Computed values

Compound & Symmetry & Method & Computed Eg (direct) [eV] \\
\hline
K2ThPbSeS3 & Pm & hybrid DFT (HSE06) & 2.753 \\
In2Ga4P3As3 & No. 156 & HSE03 & 0.794 \\
cesium sodium arsenide CsNa2As & No. 225 & hybrid DFT (HSE06) & 1.179 \\
yttrium aluminum oxide YAl3O6 & No. 146 & hybrid DFT (HSE06) & 6.929 \\